{"compound": "a-In-Zn-O (cation ratio In:Zn = 2:1)", "system": "In atom (bonded to 5 O; to 6 O without the defect; 3.25 Å from the defect) at an O vacancy holding one H (charge -1; as H on metal; the missing O was bonded to 3 In; nearest metals In at 2.0 Å, In at 2.0 Å, In at 2.2 Å, In at 3.3 Å and In at 3.8 Å)", "method": "LAK on r2SCAN geometries", "remark": "such values missed their lab check, which had only other elements; a learned potential made the glass; the structure isn't a minimum in HSE06; it may ionize in a larger cell; metals trap two of the electrons, and in HSE06 such forms are almost never as stable as charge +1; includes a lasting rearrangement of the glass", "QCC C_Q for In-115 [MHz]": -289}
{"compound": "amorphous In-Ga-Zn oxide (In:Ga:Zn = 3:1:1)", "system": "In atom (neighbours O at 2.07, 2.13, 2.17 and 2.40 Å; H at 1.82 Å; nearest metal Ga at 3.13 Å; 1.82 Å from the defect) at interstitial H (charge -1; as H on metal; nearest metals In at 1.8 Å, In at 2.2 Å, Ga at 2.6 Å, In at 2.8 Å and In at 3.4 Å)", "method": "HSE06 on r2SCAN geometries", "remark": "such values missed their lab check, which had only other elements; a learned potential made the glass; usually not the lowest form at this charge; includes a lasting rearrangement of the glass", "QCC C_Q for In-115 [MHz]": 370, "EFG asymmetry parameter η": 0.55}
{"compound": "amorphous phase of In-Ga-Zn-O with 1:3:6 cation stoichiometry", "system": "In atom (bonded to 5 O at 2.05 to 2.19 Å), non-defective cell, melt-quench realization 1", "method": "LAK on r2SCAN geometries", "remark": "such values missed their lab check, which had only other elements; a learned potential made the glass", "QCC C_Q for In-115 [MHz]": -194}
{"compound": "amorphous In-Ga-Zn oxide (In:Ga:Zn = 2:2:1)", "system": "In atom (bonded to 5 O at 2.09 to 2.22 Å), defect-free, quenched sample 4", "method": "DFT-r2SCAN", "remark": "such values missed their lab check, which had only other elements; a learned potential made the glass", "QCC C_Q for In-115 [MHz]": 123, "EFG asymmetry parameter η": 0.43}
{"compound": "amorphous In-Ga oxide (In:Ga = 3:1)", "system": "In atom (bonded to 6 O at 2.10 to 2.51 Å), defect-free, quenched sample 4", "method": "r2SCAN with semicore states", "remark": "such values missed their lab check, which had only other elements; a learned potential made the glass; the sign means little, as η is near 1", "QCC C_Q for In-115 [MHz]": -183}
{"compound": "low-density amorphous InGaZnO4 (5.24 g/cm³)", "system": "In atom (bonded to 5 O; 3.84 Å from the defect) at an O vacancy (charge +2; the missing O was bonded to 2 Ga and 1 Zn; nearest metals Zn at 1.7 Å, Ga at 2.6 Å, Ga at 2.8 Å, Ga at 3.6 Å and Ga at 3.7 Å)", "method": "DFT-r2SCAN", "remark": "such values missed their lab check, which had only other elements; a learned potential made the glass; includes a lasting rearrangement of the glass", "QCC C_Q for In-115 [MHz]": 272, "EFG asymmetry parameter η": 0.30}
{"compound": "a-In-Zn-O (cation ratio In:Zn = 1:2)", "system": "In atom (bonded to 5 O; 2.62 Å from the defect) at an O vacancy (charge +2; the missing O was bonded to 3 In and 2 Zn; nearest metals Zn at 2.2 Å, In at 2.4 Å, In at 2.4 Å, Zn at 2.4 Å and In at 2.6 Å)", "method": "HSE06 on r2SCAN geometries", "remark": "such values missed their lab check, which had only other elements; a learned potential made the glass", "QCC C_Q for In-115 [MHz]": 226}
{"compound": "amorphous phase of In-Ga-Zn-O with 5:1:3 cation stoichiometry", "system": "In atom (neighbours O at 2.15, 2.25, 2.31, 2.38 and 2.43 Å; H at 1.85 Å; nearest metal Zn at 2.90 Å; 1.74 Å from the defect) at an O vacancy holding one H (charge -1; as H on metal; the missing O was bonded to 3 In and 1 Zn; nearest metals In at 1.7 Å, Zn at 2.1 Å, In at 2.5 Å, In at 2.6 Å and In at 3.4 Å)", "method": "DFT-r2SCAN", "remark": "such values missed their lab check, which had only other elements; a learned potential made the glass; it may ionize in a larger cell; metals trap two of the electrons, and in HSE06 such forms are almost never as stable as charge +1", "QCC C_Q for In-115 [MHz]": 267, "EFG asymmetry parameter η": 0.47}
{"compound": "amorphous phase of In-Ga-Zn-O with 10:1:1 cation stoichiometry", "system": "In atom (bonded to 5 O; 3.61 Å from the defect) at an O vacancy (charge 0; the missing O was bonded to 2 In and 1 Ga; nearest metals In at 1.7 Å, In at 1.8 Å, Ga at 2.2 Å, In at 3.6 Å and Zn at 3.8 Å)", "method": "LAK on r2SCAN geometries", "remark": "such values missed their lab check, which had only other elements; a learned potential made the glass; it may ionize in a larger cell", "QCC C_Q for In-115 [MHz]": -127}
{"compound": "amorphous In-Ga-Zn oxide (In:Ga:Zn = 2:1:1)", "system": "In atom (bonded to 5 O; 3.60 Å from the defect) at an O vacancy (charge 0; the missing O was bonded to 1 In, 1 Ga and 1 Zn; nearest metals Ga at 1.4 Å, In at 1.8 Å, Zn at 2.0 Å, In at 3.6 Å and In at 3.8 Å)", "method": "LAK on r2SCAN geometries", "remark": "such values missed their lab check, which had only other elements; a learned potential made the glass", "QCC C_Q for In-115 [MHz]": 282}
{"compound": "amorphous phase of In-Ga-Zn-O with 4:2:3 cation stoichiometry", "system": "In atom (bonded to 6 O; 3.61 Å from the defect) at interstitial H (charge -1; as a hydroxyl; nearest metals Zn at 2.4 Å, Zn at 2.6 Å, Ga at 2.7 Å, In at 2.8 Å and In at 2.8 Å)", "method": "LAK on r2SCAN geometries", "remark": "such values missed their lab check, which had only other elements; a learned potential made the glass; metals trap two of the electrons, and in HSE06 such forms are almost never as stable as charge +1; the sign means little, as η is near 1", "QCC C_Q for In-115 [MHz]": -182}
{"compound": "amorphous phase of In-Ga-Zn-O with 1:3:2 cation stoichiometry", "system": "In atom (bonded to 6 O; 3.53 Å from the defect) at an O vacancy holding one H (charge -1; as H on metal; the missing O was bonded to 1 In and 2 Ga; nearest metals Ga at 1.5 Å, Ga at 1.7 Å, In at 2.7 Å, Zn at 3.1 Å and In at 3.5 Å)", "method": "LAK on r2SCAN geometries", "remark": "such values missed their lab check, which had only other elements; a learned potential made the glass; metals trap two of the electrons, and in HSE06 such forms are almost never as stable as charge +1", "QCC C_Q for In-115 [MHz]": 97}
{"compound": "amorphous In-Ga-Zn oxide (In:Ga:Zn = 3:2:1)", "system": "In atom (bonded to 6 O at 2.06 to 2.41 Å) (the lower in coupling of 2 such), defect-free, quenched sample 2", "method": "DFT-r2SCAN", "remark": "such values missed their lab check, which had only other elements; a learned potential made the glass", "QCC C_Q for In-115 [MHz]": -217, "EFG asymmetry parameter η": 0.66}
{"compound": "amorphous In-Ga oxide (In:Ga = 1:1)", "system": "In atom (bonded to 5 O; 3.72 Å from the defect) at an O vacancy holding one H (charge -1; as H on metal; the missing O was bonded to 1 In and 2 Ga; nearest metals In at 1.5 Å, Ga at 1.7 Å, Ga at 2.7 Å, Ga at 3.5 Å and In at 3.7 Å)", "method": "DFT-r2SCAN", "remark": "such values missed their lab check, which had only other elements; a learned potential made the glass; metals trap two of the electrons, and in HSE06 such forms are almost never as stable as charge +1", "QCC C_Q for In-115 [MHz]": 150, "EFG asymmetry parameter η": 0.54}
{"compound": "amorphous phase of In-Ga-Zn-O with 2:1:2 cation stoichiometry", "system": "In atom (bonded to 5 O and 1 H; to 6 O without the defect; 2.30 Å from the defect) at an O vacancy holding two H (charge +2; as one H on metal and a hydroxyl; the missing O was bonded to 3 In and 1 Ga; nearest metals Ga at 1.8 Å, In at 2.3 Å, In at 2.5 Å, In at 2.5 Å and Ga at 3.6 Å)", "method": "LAK on r2SCAN geometries", "remark": "such values missed their lab check, which had only other elements; a learned potential made the glass", "QCC C_Q for In-115 [MHz]": 99}
{"compound": "a-In-Zn-O (cation ratio In:Zn = 1:1)", "system": "In atom (bonded to 5 O at 2.06 to 2.16 Å), non-defective cell, melt-quench realization 2", "method": "HSE06 on r2SCAN geometries", "remark": "such values missed their lab check, which had only other elements; a learned potential made the glass", "QCC C_Q for In-115 [MHz]": 82}
{"compound": "amorphous form of In2O3", "system": "In atom (bonded to 5 O; 3.22 Å from the defect) at interstitial H (charge -1; as a hydroxyl; nearest metals In at 2.6 Å, In at 2.7 Å, In at 3.0 Å, In at 3.1 Å and In at 3.2 Å)", "method": "DFT-r2SCAN", "remark": "such values missed their lab check, which had only other elements; a learned potential made the glass; it may ionize in a larger cell; metals trap two of the electrons, and in HSE06 such forms are almost never as stable as charge +1; includes a lasting rearrangement of the glass", "QCC C_Q for In-115 [MHz]": 265, "EFG asymmetry parameter η": 0.66}
{"compound": "amorphous In-Ga-Zn oxide (In:Ga:Zn = 1:1:2)", "system": "In atom (with a share of the trapped electrons; neighbours O at 2.12, 2.35 and 2.44 Å; nearest metal Zn at 2.85 Å; 2.89 Å from the defect) at interstitial H (charge -1; as a hydroxyl; nearest metals Zn at 2.3 Å, Zn at 2.5 Å, Zn at 2.6 Å, In at 2.9 Å and Zn at 2.9 Å)", "method": "HSE06 on r2SCAN geometries", "remark": "such values missed their lab check, which had only other elements; a learned potential made the glass; it may ionize in a larger cell; metals trap two of the electrons, and in HSE06 such forms are almost never as stable as charge +1; includes a lasting rearrangement of the glass", "QCC C_Q for In-115 [MHz]": -384, "EFG asymmetry parameter η": 0.21}
{"compound": "amorphous phase of In-Ga-Zn-O with 4:1:1 cation stoichiometry", "system": "In atom (bonded to 6 O at 2.11 to 2.30 Å), non-defective cell, melt-quench realization 2", "method": "r2SCAN with semicore states", "remark": "such values missed their lab check, which had only other elements; a learned potential made the glass", "QCC C_Q for In-115 [MHz]": -149}
{"compound": "amorphous phase of In-Ga-Zn-O with 1:2:1 cation stoichiometry", "system": "In atom (bonded to 6 O; 3.02 Å from the defect) at an O vacancy holding two H (charge +2; as one H on metal and a hydroxyl; the missing O was bonded to 1 Ga and 3 Zn; nearest metals Zn at 1.8 Å, Zn at 1.9 Å, Zn at 2.1 Å, Ga at 2.4 Å and In at 3.4 Å)", "method": "HSE06 on r2SCAN geometries", "remark": "such values missed their lab check, which had only other elements; a learned potential made the glass", "QCC C_Q for In-115 [MHz]": 271}